tetragonal Li8In (space group #139) was studied in SCAN (remark: doubtful: the k-mesh, or the interpolation on it, may be too coarse), where its density of states within about 0.2 eV of the Fermi energy equals 0.381 states/eV per atom.

Ti2Co3Al (space group P4/mmm) (-2.25% biaxial strain in the (001) plane) was studied in GGA-PBEsol, where its density of states within about 0.2 eV of the Fermi energy equals 0.934 states/eV per atom, its spin polarisation near the Fermi level equals 2.25 %, its largest atomic spin magnetic moment equals 0.671 μB, its MAE per atom (> 0 for easy axis) equals -0.003 meV per atom, its uniaxial magnetocrystalline anisotropy constant K_u (positive for easy axis) equals -0.041 MJ/m³ and its orbital moment m_orb of the most strongly magnetic element equals 0.009 μB.

Within r2SCAN+SOC, rhombohedral Ta2W3Mo2 (space group #166) is found to have a density of states within about 0.2 eV of the Fermi energy of 0.375 states/eV per atom.

Within r2SCAN+D3(BJ), monoclinic copper gallium ditelluride (CuGaTe2) (space group #6) is found to have a density of states within about 0.2 eV of the Fermi energy of 0.022 states/eV per atom.